Simulation summary

otherwise H-covered Ge(110), band of the Ge-H stretch of GeH bonded to three Ge (2 modes per cell) at the reacting site before the step Si2H6(g) → Si2H5* + H* (at two bonded surface atoms (bare Ge and bare Ge)), 1.4 nm² cell by rev-vdW-DF2 → mean internuclear distance r of the bonds taking part in the stretch 1.563 angstrom
wurtzite GaN with Mg on 12.5% of the cation sites and Ge on 12.5% of the cation sites, stress-free, one quasi-random Ga36Mg6Ge6N48 cell, single domain by DFT (LDA) (remark: not checked against measurements) → piezoelectric stress constant e33 0.90 C/m², piezoelectric stress constant e31 -0.47 C/m², piezoelectric stress constant e15 -0.33 C/m², clamped-film piezoelectric coefficient e31,f -0.71 C/m²